r2SCAN meta-GGA predicts that La14MgSn (P4/mmm) has a relative change in magnetic moment per unit volumetric strain, (dM/M)/(dV/V) of 2.71 and a bulk modulus of 27.3 GPa.
HSE06 hybrid DFT gives Cu2NiMn3(PO4)6 (P1) a calculated smallest valence-to-conduction band separation at the same k-point of 1.91 eV.
r²SCAN+U+rVV10 gives TlNiCrCl6 (P312) an electron effective mass m_n* (density of states) of 11 m_e, an effective density of states in the conduction band at room temperature of 8.6e+20 per cm³, an energy separation to the next conduction band of the same spin of 0.00 eV, an effective mass of a hole (m*_h) of 1.5 m_e, a hole DOS mass m_dh of 2.5 m_e and an effective DOS N_v (T = 300 K) of 9.7e+19 per cm³.
r²SCAN+U predicts that Ag5Cr2Cl12 (C2/m) has a current spin polarization of 1 %.
r2SCAN meta-GGA gives TiFePtAl (F-43m) a distance between the nearest iron and aluminum atoms of 2.62 Å and a distance between the nearest titanium and platinum atoms of 2.62 Å.
r2SCAN meta-GGA gives Ni4Pt5 (I4/mmm) a Ni-3d N(E_F) per eV per Ni atom of 1.55 and a Pt-5d N(E_F) per eV per Pt atom of 0.75.
r2SCAN meta-GGA gives Mg2Au4Sn (C2/m) a distance between the nearest magnesium and gold atoms of 2.78 Å, a nearest-neighbour Au–Au distance of 2.84 Å and a distance between the nearest gold and tin atoms of 2.90 Å.
r2SCAN meta-GGA gives the 119Sn Mössbauer spectrum of Y3IrSn3 (C2/m) a site-averaged isomer shift δ_IS (CaSnO3 or SnO2 reference) of 1.78 mm/s.
r²SCAN+U gives CuFe2Ti3(PO4)6 (P1) a n(P 3p) per atom summed over filled states of 1.0, a phosphorus 3p band centre (filled states only, valence band top at zero) of -6.84 eV, a n(O 2p) per atom summed over filled states of 5.0 and an oxygen 2p band centre (filled states only, valence band top at zero) of -4.63 eV.
r2SCAN meta-GGA predicts that NbFeB (Pmma) has a formation energy from the elements of -0.5 eV atom⁻¹.
r2SCAN meta-GGA gives Mg2Ga4Al (I4/mmm) an unscreened Drude ħω_p of 5.05 eV, a minimum unscreened ħω_p over polarizations of 3.97 eV, a lowest plasmon energy of 13.72 eV, an opaque-surface solar absorptance α_sol of 32 %, a luminous transmittance of a 10 nm thick film of 9 % and a bandwidth of hyperbolic dispersion of 0.00 eV.
r2SCAN meta-GGA gives Pr5Co2B6 (R-3m) (remark: metallic, and in good metals electrons carry most of the heat) a B/G of 1.40, a longitudinal speed of sound of 5.02 km s⁻¹, a transverse sound velocity of 3.04 km s⁻¹, a v_m of 3.36 km s⁻¹, a Debye temp. of 391 K and a lower limit of lattice thermal conductivity of 0.94 W m⁻¹ K⁻¹.